Co₂Nb₄N (Fd3̄m, No. 227) by r²SCAN → net spin moment 0.43 μ_B/atom
Sc2V4Ga3C3 (C2/c) by r²SCAN → DOS at EF 0.55 per eV per atom